crystal	system	theory	isotropic ¹³C hyperfine coupling constant [MHz]	¹³C anisotropic hyperfine parameter b (A∥ = a + 2b) [MHz]	net unpaired spin inside the atomic Voronoi polyhedron [electrons]
4H-SiC	C self-interstitial (Cᵢ), 4H polytype, charge -1, spin 1/2, about Cs symmetry, nucleus: C with 1 C at 1.43 Å and 3 Si at 1.78 to 2.03 Å, part of the defect, 1.43 Å from the atom with the most spin	PBEsol on HSE06 geometries	-5.41	11.1	0.094